Computed values

| Formula | Symmetry | Case | Method | Remark | Result |
|---|---|---|---|---|---|
| Zr<sub>3</sub>IrCoNiAl<sub>3</sub> | P-6 | +3.6% (0001) biaxial strain, out-of-plane dimension fixed | DFT (r2SCAN) | - | computed band gap 0.00 eV |
| La4Tl2O | I4/mmm | - | DFT-PBEsol | - | formation energy -1.07 eV per atom |
| Hg2MgTe3 | P-3m1 | - | DFT-PBEsol | - | formation energy -0.28 eV per atom |
| TiTaV<sub>2</sub>C<sub>4</sub> | C2/m | - | OFR2 | doubtful: it includes the strain energy of another functional's geometry | formation energy -0.74 eV per atom |
| ScAsS<sub>4</sub> | I-4 | - | HISS+SOC | - | lowest optical phonon at the zone centre (negative if imaginary) 75.76 cm⁻¹ |
| Ru<sub>3</sub>Cu<sub>2</sub>Co<sub>7</sub> | P3m1 | at the lattice parameters of Ru<sub>3</sub>Al<sub>2</sub>Co<sub>7</sub> | BEEF-vdW | - | density of states within about 0.4 eV of the Fermi level 1.029 states/eV per atom; spin polarisation near the Fermi level -32.39 %; largest spin moment on one atom 1.667 μB |
| PtCoNi14 | Amm2 | - | EAM (force field) | - | lowest optical phonon at the zone centre (negative if imaginary) 82.45 cm⁻¹ |
| Rb<sub>2</sub>LiNiF<sub>6</sub> | Fm-3m | ↑↓↑↓ spin stacking of (001) planes | AM05 | doubtful: it includes the strain energy of another functional's geometry | energy relative to the ferromagnetic start 9.95 meV per Ni atom |